First-principles data

crystal, system, method, remark, q_Bader of the reacting Al atom at the transition state [e], q_Bader of the reacting H atom at the transition state [e]
a-Al2O3 with a surface OH coverage of 7.2 per nm², "reaction OH* + Hthd → thd* + H2O (Hthd = 2,2,6,6-tetramethyl-3,5-heptanedione (enol)), 2.22 nm² surface unit cell", r2SCAN+rVV10, one patch of a glass that a learned potential made; the slab has a lower form, 2.60, 0.66